Simulation summary

- TiN (I4/mmm), S substituting for N, under +0.75% of biaxial strain in the (001) plane, 1 in 16: DFT (PBEsol) electronic DOS in a window of about ±0.4 eV centered on the Fermi energy 0.406 states/eV per atom
- PdCoSi4 (P4/mmm), Au substituting for Pd, 1 in 4: LAK electronic DOS in a window of about ±0.4 eV centered on the Fermi energy 0.186 states/eV per atom
- Pt4GeSi (C2/m), neutral Si vacancy, 24-atom cell: DFT (PBE) electronic DOS in a window of about ±0.4 eV centered on the Fermi energy 0.352 states/eV per atom
- rhombohedral NiFe (R-3m, #166), neutral Fe_Ni, 32-atom cell: DFT (r2SCAN) electronic DOS in a window of about ±0.4 eV centered on the Fermi energy 0.866 states/eV per atom, near-E_F spin polarization -70.01 %, net magnetic moment of the simulation cell (spin only) 58.72 μ_B, largest local magnetic moment (spin contribution) 2.916 μ_B